crystal & symmetry & system & method & remark & result \\
\hline
W2Be3Si & Cmcm, #63 & - & DFT (r2SCAN) & - & V/N 10.9 Å3/atom \\
K3Sr5Ge4Ta4O24 & P-6m2, #187 & - & DFT (r2SCAN) & the magnetic order is undecided & maximum on-site magnetic moment 0.10 μB; magnetic polarization J 0.02 T; abs((N_↑ − N_↓)/(N_↑ + N_↓)) at E_F 92 % \\
W2Se3S & P6_3/mmc, #194 & - & r2SCAN+rVV10 & - & D_calc 8.79 g/cc; energy above the lowest-energy combination of other phases 1 meV per atom; atomisation energy per atom 5.35 eV atom⁻¹ \\
Na2ZnSnO4 & Pc & - & hybrid DFT (HSE06) & - & calculated direct band gap 3.47 eV \\
RuVO2F6 & Amm2, #38 & - & r2SCAN+rVV10 & - & D_calc 4.23 g/cc; energy above the lowest-energy combination of other phases 32 meV per atom; atomisation energy per atom 4.52 eV atom⁻¹ \\
CrB2O6 & I-42m & - & r2SCAN+rVV10 & - & magnetic moment 0.00 μB/atom \\
ZrP2 & Pnma, #62 & - & DFT (r2SCAN) & - & E_f -1.08 eV atom⁻¹ \\
Li7Ag32InO2F38 & P-4, #81 & non-spin-polarized & DFT (r2SCAN) & - & E_f -1.48 eV atom⁻¹ \\